| formula | symmetry | case | functional | remark | result |
|---|---|---|---|---|---|
| amorphous SiO2 with 4.1 F/nm² | - | etch step (*O)2SiF2 + CF3(g) → (*O)SiF2(CF3) + *O• (CF3• breaking the Si-O back bond, from the Si side; once the site has reacted with 1 HF), initial first coordination shell of one Si: F at 1.56, 1.57 Å and O at 1.60, 1.60 Å, in-plane cell area 1.45 nm² | HSE06-D3(BJ)//r²SCAN+rVV10 with a CCSD(T) cluster correction | not checked against measurements; one patch of a glass that a learned potential made; one site of one small amorphous model; the surface is metastable, as it has a lower form | adsorption energy before reaction (negative if bound) -0.18 eV; product energy with respect to the separated reactants 2.43 eV |
| O vacancy with added H near the amorphous Al2O3/amorphous SiO2 interface | - | 2.6 Å from interface 1 on the amorphous Al2O3 side | r²SCAN | one site in one model; shallow levels aren't counted; the passivant doesn't stay bonded at the defect; includes a wider rearrangement of the stack; its depth differs with its charge | most stable defect charge state with the Fermi energy at the amorphous Al2O3 valence-band edge 3 e; thermodynamically stable charge state for E_F at the a-Al2O3 CBM -1 e |
| hexagonal cadmium monosulfide | - | Cd-site Pd (Pd_Cd) | r²SCAN+rVV10 | - | nearest-neighbour Pd–S distance, charge state 0 2.41 Å; magnitude of the Pd displacement from its lattice site for defect charge 0 0.17 Å; nearest-neighbour Pd–S distance, charge state -1 2.35 Å; magnitude of the Pd displacement from its lattice site for defect charge -1 0.55 Å |
| polar Pca2₁ phase of Hf0.5Zr0.5O2 with 3.12 cat.% Sr and 6.25 cat.% Ta | - | stress-free, Zr15Hf14Ta2SrO64 SQS supercell, one configuration | GGA-PBEsol | not checked against measurements | K_VRH 206 GPa; modulus of rigidity (Hill average) 104 GPa |
| interstitial O in the subsurface of Ni/Si-terminated NiSi(010) | - | axes b < a < c, weakest-bound atom of a 10.4 O atoms/nm² adlayer (6 per cell), rest left on the surface, most stable site within 2.15 Å below the surface | rev-vdW-DF2 | a whole plane shifted sideways, so it may depend on the slab's size; metastable, as a structure with another adatom moved lies lower | lowest of the three O normal-mode frequencies in a rigid host 328 cm⁻¹; O vibrational frequency (second highest of three modes, frozen lattice) 388 cm⁻¹; O vibrational frequency (highest of three modes, frozen lattice) 689 cm⁻¹ |
| HfZrO4 (hafnium zirconate) | Pc | Hf-site Zn (Zn_Hf), net spin moment: 1 μB for charge -1, 0 μB for charge -2 | DD-r²SCAN + one-dimensional multiphonon theory with HSE06 coupling | one charge is never the lowest (negative U); the carrier changes its orbital on the way; the host also self-traps holes; from an extrapolated curve; near or past the s-wave limit, so it only shows fast capture; such values missed their lab check badly, and real capture can be far faster | hole trapping cross-section at 300 K, direct multiphonon mechanism, trap charge -2 before capture 8.1e-13 cm² |
| cubic gallium monophosphide | - | Cd–Cd complex (Cd_Ga–Cd_Ga), charge -1, spin 1/2, about C2v symmetry, nucleus: Ga with 4 P at 2.30 to 2.37 Å, 2.3 Å from the atom with the most spin, mean of 2 alike | PBEsol on HSE06 geometries | - | Voronoi atomic spin population ρ 0.003 electrons |
| the reaction HCHO* → CH2* + O* on Ru(0001) precovered with 1.3 PhEt per nm² | - | 1.59 nm² cell, PhEt: ethylbenzene | optB88-vdW//rev-vdW-DF2 | the same calculation in rev-vdW-DF2 missed its lab check on clean surfaces' barriers | activation energy (E_a) relative to the adsorbed reactant state 0.89 eV; reverse E_a relative to isolated adsorbed products 1.93 eV |
| clean NiAl(110) surface | - | ordered monolayer of the phosphonic acid C11H23O3P (R-PO(OH)2 → RPO3H* + ½ H2, R = undec-10-enyl), grafting density 4.33 molecules/nm², 1 per simulation cell | optB88-vdW on rev-vdW-DF2 geometries | this kind of calculation missed its lab check; such changes were mostly too negative; noisy by about 0.05 eV | overlayer-induced change in work function ΔW -1.60 eV |
| monoclinic hafnium(IV) oxide | P2_1/c | Li–Ca complex (Li_i–Ca_Hf), charge 0, spin 1/2, about C1 symmetry, nucleus: Hf with 7 O at 2.05 to 2.20 Å, 3.52 Å from the atom with the most spin | HSE | this charge is never the stable one; the isotropic part lacks core polarization | ¹⁷⁷Hf isotropic hyperfine parameter a_iso -8.95 MHz; axial part (A∥ − A_iso)/2 of the ¹⁷⁷Hf hyperfine tensor 0.43 MHz |
| Zn_6 cluster on monolayer MoS2 | - | lowest total energy among the structures sampled, no cluster-surface reaction | r²SCAN+rVV10 | this method missed its lab check; a larger cell may hold a lower, longer shape | −E_form per atom of the adsorbed cluster, relative to isolated adatoms (positive = stable) 0.44 eV; binding energy of one atom to the rest of the adsorbed cluster, relative to an isolated adatom (positive if bound) 0.77 eV; formation energy per metal atom (reference: bulk metal) 1.06 eV; E_bind per atom, free-atom reference (positive = stable) 0.63 eV; dissociation energy into adsorbed 4-atom and 2-atom clusters 1.08 eV; dissociation energy into adsorbed 3-atom and 3-atom clusters 0.91 eV |
| diamond cubic elemental silicon | - | Ge–Au complex (Ge_Si–Au_Si), charge +1, spin 1, about Cs symmetry, nucleus: Si with 3 Si at 2.34 to 2.37 Å and 1 Au at 2.43 Å, 2.43 Å from the atom with the most spin, mean of 2 alike | PBEsol on HSE06 geometries | the ground state is unsure | Voronoi atomic spin population ρ 0.191 electrons |